First-principles data

crystal; symmetry; lab value; theory; computed band gap [eV]
triclinic Nb₂Ta₁₅Ti₂Bi₅O₅₄; P1; -; r2SCANh; 3.9
Co3O4; C2/m; -; r2SCAN+U+rVV10; 0.0
tetragonal AlAuCu; I4mm; -; DFT (LDA); 0.0
rhombohedral CrGaO₃; R3̄; -; DFT-HSE06; 5.1
monoclinic Y₂La₄O₉; C2/m; -; DFT-HSE06; 5.4
orthorhombic Bi₂NiBa₇; Cmc2₁; -; r2SCAN+rVV10; 0.0
triclinic Nb₈IrTi₇La₈O₄₇F; P1; -; r2SCANh; 2.1
Na2TcN; Immm; -; DFT-HSE06; 0.0
monoclinic AlGaNa₂O₄; Pc; -; DFT-HSE06; 5.3
trigonal Al₂Fe₃Mo; P3̄m1; -; DFT-HSE06; 1.3
monoclinic Pa₂ThTe₉; P2₁/c; -; optB86b-vdW; 0.0
tetragonal Be₄Sr₃BaF₁₆; P4̄; -; DFT-HSE06; 9.9
hexagonal YNaO₂; P6₃/mmc; -; DFT-HSE06; 5.5
seifertite (SiO₂); Pbcn; SiO2 (hexagonal, P3121): band gap 8.9 eV (direct); DFT-HSE06; 7.8
monoclinic Pd₈LiCs₁₅I₁₆Cl₃₂; C2; -; HSEsol; 1.9
hexagonal SrSi₄O₉; P6̄c2; -; DFT-HSE06; 6.3